How well do first-principles methods describe Os3Be17 (Im-3)?

Density. Calculations give 6.64 g/cm³ with r²SCAN. Experiment gives 6.586 g/cm³ (X-ray density).